Calculated properties

| formula | space group | case | method | remark | result |
|---|---|---|---|---|---|
| In3GaAl2N6 | P3m1 | neutral N vacancy (site 2 of 6), 36-atom cell | PBEsol | - | calculated maximum gap around the Fermi energy 0.778 eV; calculated energy gap between occupied and unoccupied states 0.000 eV |
| calcium fluoride | - | slab cut parallel to the (111) plane, with a thickness of about 13 Å | PBEsol | - | conduction band minimum below the vacuum level 1.43 eV |
| In₂TeSe | Cm | 2D sheet, 2-layer-thick film | LDA | doubtful | conduction band minimum below the vacuum level 4.72 eV |
| CoNi₃Si₈ | Pmmm | neutral C at an interstitial site, 24-atom supercell | PBEsol | - | density of states N(E) averaged over approximately E_F ± 0.4 eV 0.233 states/eV per atom |